First-principles data

PBEsol+SOC gives tetragonal holmium monoselenide [No. 139] a magnetic moment of 0.00 Bohr magnetons per atom.